[r2SCAN+rVV10] P21/c monoclinic phase of ZrO2 with Si dopants occupying 18.8% of cation sites, no applied stress, one SQS realization with cell contents Zr26Si6O64 (remark: the monoclinic phase is strongly distorted; a more distorted form of the stress-free monoclinic phase is lower): density = 5.484 g/cm3, effective polar-mode frequency = 341 cm-1
[r2SCAN+rVV10] densified form of amorphous SiO2, one Ar atom, most stable site in a single supercell, center 2.76 Å from the nearest unperturbed host atom, shortest guest–host distance d(Ar–O) = 2.88 Å (remark: not checked against measurements; the glass is a bond-switching model): dissolution energy (referenced to the free gas, negative if favorable) = 0.03 eV, ZPE correction to E_sol = 0.02 eV
[PBE0-D3(BJ)//ωB97X-D3(BJ)] gaseous Hf(NMe2)3(NEtMe), name: tris(dimethylamido)(ethylmethylamido)hafnium (remark: not checked against measurements): IP_vert = 7.06 eV, adiabatic ionisation potential (AIP) = 6.71 eV
[RPBE] fcc Al, magnesium at a substitutional site (MgAl) (remark: the same calculation in PBEsol missed its lab check): diagonal component of the isotropic elastic dipole tensor, P_11 = P_22 = P_33 (positive for lattice expansion) = 2.6 eV